Computed values

formula; space group; system; functional; remark; result
Mg1 S2 Sr1; P4/mmm; -; HSE06 hybrid DFT; -; E_f -1.76 eV atom⁻¹
Ag1 Te2 Y1; P2_12_12_1; -; optB88-vdW; doubtful: it includes the strain energy of another functional's geometry; E_f -0.94 eV atom⁻¹
MgBeGe2P4; I-4; +1% biaxial strain in the (110) plane; HSE06 hybrid DFT; -; theoretical energy gap 1.85 eV
α-cristobalite SiO2; P4_12_12; -; r2SCAN meta-GGA; -; lowest optical phonon frequency at Γ (imaginary shown as negative) 50.48 cm-1